Relaxed structures from a DFT study of S on Sb's site at the Al core of the 30° Shockley partial in AlSb (F-43m)

They can include metastable forms and reference structures, such as a clean host or a free molecule. Learned potentials proposed many of the starting structures, and made any amorphous part.

The defect in the dipole's cell (Al288SSb287, charge +1), relaxed in r2SCAN:
576
Lattice="23.3494 -21.4254 1.0394 22.1577 21.4254 -0.9375 0 0 17.4789" pbc="T T T"
Sb 13.61 10.262 -0.4
Al 16.155 11.135 -0.263
Al 31.295 11.138 -0.332
Sb 18.73 6.688 -0.211
Sb 26.31 6.67 -0.177
Al 21.26 7.566 -0.176
Al 28.825 7.551 -0.238
Sb 21.231 10.24 -0.191
Sb 28.793 10.222 -0.242
Al 23.756 11.123 -0.186
Sb 16.184 13.818 -0.237
Al 18.725 14.699 -0.158
Al 26.276 14.684 -0.181
Sb 23.871 3.107 -0.089
Al 18.801 4.016 -0.138
Al 26.381 4.001 -0.115
Sb 23.757 13.798 -0.148
Sb 18.791 17.375 -0.067
Sb 26.3 17.361 -0.098
Al 24.006 0.437 0.043
Al 16.576 0.461 0.049
Al 21.331 18.282 -0.04
Sb 14.121 -0.486 0.137
Al 29.264 -3.125 0.248
Al 14.143 -3.168 0.3
Sb 31.909 -7.547 0.422
Sb 34.446 -3.829 0.434
Al 11.687 -6.868 0.499
Al 34.422 -6.57 0.548
Sb 11.713 -4.238 0.507
Sb 9.137 -7.633 0.64
Al 6.645 -3.153 0.77
Al 37.035 -3.06 0.908
Sb 6.696 -0.459 0.931
Al 4.246 0.484 1.043
Sb 44.889 -0.462 1.164
Al 42.39 0.45 1.228
Sb 4.608 3.142 1.319
Sb 37.088 -0.4 1.362
Al 7.177 4.013 1.394
Sb 7.238 6.694 1.495
Al 37.558 4.04 1.611
Sb 37.603 6.709 1.652
Al 9.789 7.551 1.702
Sb 12.441 3.077 1.826
Sb 35.037 3.186 1.799
Al 32.587 7.621 1.802
Sb 32.569 10.279 1.829
Al 12.341 11.182 1.76
Sb 14.91 6.69 1.868
Sb 30.097 6.678 1.94
Sb 17.43 10.251 1.935
Sb 10.437 -0.669 1.996
Al 14.968 4.011 1.953
Al 30.15 4.007 2.002
Sb 22.526 6.674 2.018
Al 17.448 7.573 1.96
Al 25.046 7.558 2.008
Sb 25.014 10.229 1.996
Al 19.965 11.131 1.992
Al 27.533 11.109 1.952
Sb 19.979 13.808 2.03
Sb 27.524 13.78 1.986
Al 22.509 14.698 2.048
Sb 20.076 3.117 2.07
Sb 27.649 3.108 2.072
Al 22.597 4.002 2.084
Sb 22.56 17.374 2.139
Al 25.085 18.279 2.115
Sb 25.3 -0.462 2.225
S 32.719 -0.441 2.187
Al 20.242 0.449 2.247
Al 27.802 0.441 2.192
Sb 17.735 -0.447 2.294
Al 12.822 0.45 2.254
Sb 20.403 -18.296 2.393
Al 22.924 -17.386 2.356
Sb 22.996 -14.709 2.44
Sb 22.926 -4.017 2.378
Al 17.878 -3.12 2.405
Al 25.445 -3.131 2.384
Al 17.959 -13.821 2.503
Al 25.526 -13.814 2.452
Sb 17.97 -11.147 2.532
Sb 25.557 -11.132 2.483
Al 20.488 -10.255 2.483
Al 28.091 -10.239 2.532
Sb 20.468 -7.58 2.466
Sb 28.096 -7.55 2.504
Al 15.422 -6.706 2.55
Al 22.988 -6.691 2.45
Sb 15.378 -4.03 2.5
Sb 30.577 -3.944 2.485
Al 33.07 -2.939 2.527
Al 30.636 -6.651 2.584
Al 10.4 -3.284 2.619
Al 34.886 0.636 2.632
Sb 33.166 -11.173 2.69
Al 12.938 -10.289 2.673
Sb 12.922 -7.626 2.709
Sb 35.714 -7.538 2.737
Al 7.875 -6.759 2.84
Sb 7.887 -4.095 2.904
Al 38.268 -6.696 2.977
Al 8.161 0.457 3.001
Sb 38.323 -4.017 3.067
Al 40.887 -3.14 3.163
Sb 3.075 -0.462 3.236
Al 0.582 0.458 3.297
Sb 41.108 -0.466 3.38
Al 38.609 0.418 3.477
Sb 8.501 3.084 3.562
Sb 38.803 3.107 3.747
Al 11.078 3.914 3.944
Sb 11.075 6.62 3.916
Al 36.369 7.606 3.856
Al 33.875 4.177 3.984
Sb 33.832 6.812 3.988
Al 13.608 7.561 4.029
Sb 13.61 10.26 3.97
Al 31.311 11.135 4.036
Sb 31.453 3.06 4.134
Al 28.835 7.56 4.131
Sb 28.801 10.231 4.127
Al 16.152 11.142 4.108
Sb 16.172 13.827 4.138
Al 31.591 0.367 4.246
Sb 16.256 3.118 4.18
Al 18.792 4.004 4.237
Sb 18.724 6.679 4.161
Sb 26.32 6.671 4.19
Al 21.255 7.562 4.197
Sb 21.231 10.238 4.179
Al 23.757 11.125 4.185
Sb 23.768 13.802 4.221
Al 18.715 14.703 4.216
Al 26.291 14.692 4.189
Sb 23.874 3.109 4.277
Al 26.382 4 4.251
Sb 18.769 17.381 4.314
Sb 26.342 17.373 4.269
Al 21.307 18.282 4.335
Sb 21.54 -0.453 4.421
Sb 29.072 -0.468 4.377
Al 24.043 0.44 4.403
Al 16.411 0.453 4.447
Sb 24.164 -18.289 4.536
Al 19.149 -17.395 4.591
Al 26.702 -17.384 4.551
Sb 26.782 -14.707 4.64
Al 21.732 -13.821 4.632
Sb 24.26 -7.579 4.643
Sb 19.15 -4.018 4.586
Sb 26.725 -4.024 4.592
Al 21.659 -3.124 4.554
Al 29.244 -3.127 4.648
Sb 13.881 -0.467 4.564
Sb 19.212 -14.718 4.671
Al 29.321 -13.82 4.709
Sb 21.75 -11.144 4.665
Sb 29.361 -11.134 4.729
Al 16.72 -10.257 4.728
Al 24.275 -10.255 4.664
Sb 16.698 -7.587 4.718
Al 19.208 -6.691 4.653
Al 26.788 -6.698 4.674
Al 14.1 -3.138 4.674
Sb 14.215 -11.165 4.824
Al 31.901 -10.245 4.848
Sb 31.919 -7.543 4.793
Sb 34.47 -3.843 4.758
Al 11.627 -6.697 4.877
Al 34.442 -6.58 4.869
Sb 11.592 -3.999 4.891
Sb 9.132 -7.622 5.01
Al 6.71 -3.158 5.136
Al 37.069 -3.077 5.249
Sb 6.973 -0.474 5.241
Al 35.048 0.683 5.249
Al 4.442 0.454 5.374
Sb 44.799 -0.459 5.551
Al 42.297 0.454 5.624
Sb 37.395 -0.449 5.693
Sb 4.638 3.127 5.678
Al 7.195 4.004 5.743
Al 37.6 4.077 5.95
Sb 7.248 6.688 5.852
Sb 37.625 6.738 6.022
Sb 35.107 3.215 6.11
Al 9.794 7.554 6.063
Al 12.338 11.194 6.122
Sb 12.4 3.051 6.22
Sb 14.897 6.672 6.243
Al 32.585 7.615 6.204
Sb 32.568 10.274 6.211
Al 14.946 3.986 6.333
Al 30.163 3.961 6.328
Sb 30.103 6.644 6.293
Al 17.438 7.563 6.33
Sb 17.426 10.243 6.301
Al 27.533 11.103 6.323
Sb 20.084 3.117 6.438
Sb 27.651 3.101 6.435
Sb 22.53 6.672 6.387
Al 25.05 7.554 6.375
Sb 25.014 10.226 6.365
Al 19.962 11.126 6.36
Sb 19.981 13.804 6.394
Sb 27.518 13.774 6.363
Al 22.51 14.697 6.412
Sb 32.917 -0.429 6.464
Al 22.605 4.001 6.454
Sb 22.566 17.374 6.496
Al 25.091 18.283 6.469
Sb 17.765 -0.452 6.597
Sb 25.303 -0.462 6.602
Al 20.265 0.449 6.582
Al 27.81 0.436 6.571
Al 22.905 -17.39 6.729
Sb 20.378 -18.295 6.766
Sb 22.984 -14.713 6.81
Al 25.512 -13.817 6.823
Sb 20.469 -7.574 6.842
Al 22.989 -6.69 6.824
Sb 15.38 -4.038 6.84
Sb 22.925 -4.016 6.754
Al 17.88 -3.125 6.76
Al 25.444 -3.132 6.76
Al 12.668 0.431 6.808
Al 17.977 -13.804 6.871
Sb 17.977 -11.134 6.906
Sb 25.545 -11.14 6.852
Al 28.079 -10.257 6.904
Al 20.494 -10.248 6.856
Sb 28.077 -7.577 6.873
Al 15.427 -6.712 6.904
Sb 30.58 -4 6.853
Al 33.111 -3.071 6.903
Al 12.937 -10.297 7.008
Sb 12.925 -7.635 7.003
Al 30.61 -6.682 6.955
Sb 33.166 -11.172 7.056
Sb 35.703 -7.524 7.1
Al 7.87 -6.77 7.22
Al 10.375 -3.28 7.194
Sb 7.865 -4.109 7.312
Al 38.256 -6.684 7.355
Sb 38.3 -4.002 7.46
Al 40.863 -3.127 7.546
Sb 3.115 -0.455 7.525
Al 0.614 0.458 7.607
Al 8.001 0.485 7.557
Sb 10.371 -0.662 7.811
Sb 41.032 -0.45 7.809
Al 38.529 0.491 7.953
Sb 8.462 3.115 7.954
Sb 38.78 3.158 8.133
Al 36.366 7.616 8.226
Al 11.055 3.931 8.325
Al 33.872 4.041 8.341
Sb 11.064 6.632 8.289
Sb 33.86 6.713 8.349
Sb 13.606 10.266 8.335
Al 13.601 7.568 8.397
Al 31.298 11.131 8.406
Sb 16.278 3.12 8.548
Sb 31.396 3.121 8.537
Sb 18.731 6.688 8.53
Al 28.837 7.53 8.491
Sb 21.23 10.239 8.549
Sb 28.799 10.206 8.491
Al 16.151 11.139 8.474
Sb 16.178 13.822 8.499
Al 31.58 0.464 8.635
Sb 23.88 3.103 8.648
Al 18.803 4.016 8.603
Al 26.392 3.992 8.623
Sb 26.317 6.662 8.559
Al 21.261 7.565 8.566
Al 23.756 11.122 8.555
Sb 23.755 13.797 8.592
Al 18.72 14.702 8.579
Al 26.275 14.683 8.56
Sb 26.298 17.36 8.642
Sb 18.786 17.379 8.67
Al 21.327 18.284 8.699
Sb 21.509 -0.45 8.798
Sb 29.087 -0.463 8.757
Al 24.025 0.433 8.777
Al 16.578 0.462 8.791
Sb 24.171 -18.291 8.894
Al 26.709 -17.391 8.906
Al 21.648 -3.122 8.925
Sb 14.123 -0.485 8.878
Al 19.143 -17.389 8.972
Sb 19.212 -14.712 9.044
Sb 26.783 -14.714 9
Al 21.731 -13.82 9.005
Sb 21.753 -11.144 9.036
Al 24.276 -10.256 9.036
Sb 24.262 -7.58 9.014
Al 19.197 -6.686 9.024
Al 26.789 -6.697 9.043
Sb 19.135 -4.011 8.958
Sb 26.736 -4.021 8.96
Al 14.144 -3.168 9.039
Al 29.262 -3.129 9.002
Al 29.325 -13.838 9.072
Sb 29.358 -11.152 9.097
Al 16.709 -10.253 9.099
Sb 16.682 -7.58 9.092
Sb 14.193 -11.14 9.195
Al 31.896 -10.258 9.219
Sb 31.909 -7.562 9.164
Al 11.687 -6.87 9.238
Sb 11.714 -4.24 9.246
Sb 34.464 -3.908 9.161
Al 34.439 -6.613 9.264
Sb 9.139 -7.639 9.379
Al 6.643 -3.153 9.511
Al 37.027 -3.059 9.647
Sb 6.692 -0.459 9.67
Al 4.241 0.483 9.781
Sb 44.887 -0.46 9.898
Al 42.388 0.451 9.96
Sb 37.186 -0.4 10.103
Sb 4.605 3.14 10.059
Al 7.174 4.01 10.134
Sb 7.236 6.69 10.235
Al 37.579 4.086 10.356
Sb 37.622 6.745 10.394
Al 9.787 7.549 10.441
Sb 35.075 3.254 10.549
Al 32.593 7.612 10.539
Al 12.34 11.178 10.501
Sb 12.44 3.078 10.566
Sb 14.906 6.696 10.609
Sb 32.573 10.273 10.566
Sb 10.436 -0.67 10.736
Al 14.967 4.015 10.693
Al 30.161 3.997 10.748
Sb 30.102 6.67 10.678
Al 17.446 7.575 10.699
Al 25.054 7.552 10.746
Sb 25.017 10.224 10.734
Sb 17.426 10.254 10.673
Al 19.961 11.133 10.731
Al 27.539 11.098 10.687
Sb 27.526 13.772 10.723
Sb 20.084 3.116 10.81
Sb 27.659 3.103 10.814
Al 22.607 3.998 10.823
Sb 22.532 6.67 10.757
Sb 19.974 13.81 10.769
Al 22.505 14.698 10.787
Sb 32.738 -0.452 10.886
Al 27.818 0.435 10.939
Sb 22.556 17.375 10.879
Al 25.081 18.279 10.854
Sb 25.312 -0.461 10.97
Sb 17.746 -0.444 11.034
Al 20.258 0.449 10.988
Al 12.821 0.451 10.993
Sb 20.396 -18.296 11.13
Al 22.918 -17.391 11.095
Sb 22.929 -4.015 11.117
Al 17.881 -3.118 11.145
Al 25.449 -3.132 11.125
Sb 22.99 -14.716 11.179
Al 17.975 -13.802 11.244
Al 25.518 -13.826 11.191
Sb 25.544 -11.148 11.222
Al 20.494 -10.247 11.223
Sb 20.47 -7.574 11.206
Sb 28.069 -7.586 11.242
Al 22.99 -6.688 11.19
Sb 15.381 -4.029 11.239
Sb 30.561 -4.017 11.224
Sb 17.978 -11.132 11.272
Al 28.076 -10.265 11.271
Al 15.423 -6.704 11.289
Al 30.599 -6.694 11.322
Al 33.083 -3.079 11.274
Sb 33.163 -11.178 11.43
Al 12.939 -10.289 11.412
Sb 12.924 -7.626 11.448
Al 10.4 -3.286 11.358
Al 35.054 0.718 11.367
Sb 35.712 -7.549 11.482
Al 7.876 -6.763 11.578
Sb 7.887 -4.097 11.643
Al 38.263 -6.698 11.717
Al 8.159 0.456 11.739
Sb 38.323 -4.02 11.805
Al 40.887 -3.142 11.906
Sb 3.07 -0.462 11.975
Al 0.575 0.457 12.038
Sb 41.149 -0.473 12.132
Al 38.658 0.407 12.232
Sb 8.5 3.083 12.302
Sb 38.804 3.105 12.487
Al 36.373 7.616 12.599
Al 11.077 3.915 12.684
Al 33.875 4.187 12.741
Sb 11.073 6.621 12.657
Sb 33.835 6.822 12.734
Sb 13.604 10.267 12.719
Al 13.605 7.567 12.773
Al 16.149 11.142 12.849
Al 31.314 11.132 12.773
Sb 16.257 3.119 12.917
Sb 31.437 3.109 12.923
Sb 18.725 6.68 12.898
Sb 26.325 6.668 12.931
Al 21.256 7.562 12.933
Al 28.842 7.552 12.873
Sb 21.231 10.238 12.915
Sb 28.804 10.226 12.867
Al 23.759 11.124 12.921
Sb 16.168 13.826 12.879
Al 26.291 14.69 12.924
Sb 23.884 3.107 13.021
Al 18.794 4.005 12.974
Al 26.393 3.996 12.993
Sb 23.767 13.801 12.958
Al 18.712 14.702 12.958
Sb 26.342 17.371 13.006
Al 31.537 0.425 13.12
Sb 18.767 17.378 13.057
Al 21.305 18.281 13.078
Sb 21.556 -0.45 13.167
Sb 29.043 -0.463 13.169
Al 24.065 0.44 13.154
Al 16.413 0.454 13.184
Sb 24.159 -18.291 13.276
Al 19.147 -17.396 13.334
Al 26.698 -17.388 13.291
Sb 19.154 -4.015 13.326
Sb 26.73 -4.025 13.331
Al 21.664 -3.122 13.294
Sb 13.883 -0.466 13.302
Sb 19.215 -14.717 13.411
Sb 26.778 -14.711 13.38
Al 21.733 -13.822 13.373
Al 29.318 -13.826 13.449
Sb 21.75 -11.144 13.405
Al 24.274 -10.256 13.404
Sb 24.257 -7.58 13.384
Al 19.212 -6.687 13.394
Al 26.785 -6.7 13.411
Al 14.1 -3.138 13.413
Al 29.253 -3.127 13.372
Sb 29.357 -11.142 13.469
Al 16.724 -10.251 13.469
Sb 16.701 -7.582 13.459
Sb 31.914 -7.557 13.53
Sb 34.481 -3.901 13.518
Sb 14.218 -11.156 13.566
Al 31.896 -10.253 13.589
Al 11.628 -6.697 13.616
Al 34.444 -6.607 13.63
Sb 11.593 -3.999 13.63
Sb 9.133 -7.624 13.748
Al 6.709 -3.159 13.874
Al 37.066 -3.098 13.992
Sb 6.971 -0.475 13.98
Al 35.126 0.723 13.986
Al 4.44 0.453 14.113
Sb 44.806 -0.461 14.303
Sb 37.436 -0.475 14.442
Al 42.306 0.45 14.382
Sb 4.637 3.127 14.418
Al 7.194 4.004 14.484
Sb 7.248 6.688 14.593
Al 37.612 4.086 14.693
Sb 37.633 6.746 14.763
Al 9.794 7.554 14.805
Sb 35.121 3.241 14.87
Al 32.583 7.627 14.946
Al 12.335 11.2 14.879
Sb 12.4 3.051 14.958
Sb 14.898 6.672 14.982
Sb 17.426 10.242 15.04
Sb 32.569 10.283 14.954
Al 14.946 3.986 15.071
Al 30.158 3.985 15.094
Sb 22.53 6.673 15.124
Sb 30.099 6.664 15.059
Al 17.439 7.562 15.068
Al 25.05 7.555 15.112
Sb 25.014 10.227 15.103
Al 19.963 11.125 15.098
Al 27.533 11.104 15.06
Sb 19.982 13.802 15.133
Sb 27.518 13.775 15.1
Sb 20.084 3.118 15.176
Sb 27.653 3.107 15.191
Al 22.604 4.002 15.19
Al 22.511 14.696 15.151
Sb 22.568 17.372 15.236
Al 25.093 18.283 15.208
Sb 17.765 -0.452 15.335
Sb 32.995 -0.388 15.3
Al 20.265 0.449 15.319
Al 27.823 0.443 15.348
Sb 25.315 -0.458 15.374
Sb 20.379 -18.297 15.509
Al 22.906 -17.39 15.471
Sb 22.929 -4.013 15.495
Al 17.881 -3.124 15.499
Al 25.448 -3.129 15.496
Al 12.668 0.431 15.545
Sb 22.985 -14.714 15.552
Al 17.983 -13.799 15.611
Al 25.512 -13.816 15.563
Sb 17.981 -11.13 15.647
Sb 25.546 -11.138 15.592
Al 28.079 -10.253 15.642
Al 20.498 -10.245 15.597
Sb 20.472 -7.571 15.583
Sb 28.079 -7.572 15.61
Al 15.428 -6.71 15.644
Al 22.992 -6.687 15.564
Sb 15.381 -4.036 15.58
Sb 30.587 -3.992 15.584
Al 33.115 -3.044 15.623
Al 12.938 -10.292 15.749
Sb 12.926 -7.631 15.744
Al 30.612 -6.675 15.685
Sb 33.166 -11.171 15.799
Sb 35.697 -7.515 15.871
Al 10.375 -3.28 15.932
Al 7.87 -6.77 15.957
Sb 7.865 -4.109 16.049
Al 38.257 -6.691 16.102
Sb 38.302 -4.011 16.203
Al 40.864 -3.13 16.292
Sb 3.12 -0.456 16.268
Al 8.001 0.485 16.295
Al 0.621 0.459 16.354
Sb 10.37 -0.662 16.548
Sb 41.029 -0.454 16.568
Al 38.514 0.472 16.704
Sb 8.463 3.115 16.693
Sb 38.781 3.14 16.873
Sb 11.065 6.631 17.029
Al 36.368 7.616 16.965
Al 11.055 3.93 17.065
Al 33.876 4.065 17.081
Sb 33.857 6.73 17.095
Al 13.603 7.564 17.138
Sb 16.277 3.119 17.285
Sb 31.415 3.109 17.308
Sb 21.496 -0.451 17.54
Sb 29.157 -0.457 17.544
Al 31.669 0.45 17.482
Sb 24.175 -18.29 17.635
Al 26.712 -17.387 17.647
Al 19.144 -17.395 17.715
Sb 26.786 -14.709 17.74
Al 21.731 -13.821 17.747
Sb 19.133 -4.012 17.698
Sb 26.739 -4.014 17.699
Al 21.646 -3.122 17.664
Sb 19.21 -14.718 17.785
Al 29.327 -13.831 17.813
Sb 21.755 -11.143 17.777
Sb 29.361 -11.142 17.837
Al 16.709 -10.254 17.839
Al 24.279 -10.252 17.776
Sb 16.681 -7.581 17.832
Sb 24.269 -7.575 17.754
Al 19.196 -6.687 17.765
Al 26.797 -6.689 17.781
Sb 14.193 -11.14 17.936
Al 31.899 -10.25 17.96
